{"formula": "triclinic Sb₄Te₄SeS₃", "sg": "No. 1", "xc": "GGA-PBEsol", "density ρ [g/cm³]": 5.732, "mean nearest-neighbour (NN) spacing [Å]": 2.587, "lattice parameter a [Å]": 7.338, "unit-cell edge length b [Å]": 7.496, "lattice parameter c [Å]": 7.712, "mean nearest-neighbour (NN) distance of selenium for a coordination number of 3 [Å]": 2.790}
{"formula": "PdSeS", "sg": "P3m1", "xc": "r²SCAN+D3(BJ)", "density ρ [g/cm³]": 6.544, "mean nearest-neighbour (NN) spacing [Å]": 2.449, "mean nearest-neighbour (NN) distance of selenium for a coordination number of 3 [Å]": 2.492, "mean nearest-neighbour (NN) distance of sulfur for a coordination number of 3 [Å]": 2.427}